Simulation summary

compound  system  theory  remark  desorption energy [eV]
H-terminated GaN(000-1) apart from the reaction site  reaction CH3* → CH3(g) (desorption of a radical) at a surface N atom, H on three top atoms in four, a neighbouring N bears H, 1.05 nm² cell  HSE06-D3(BJ)//r²SCAN+rVV10  not checked against measurements  3.95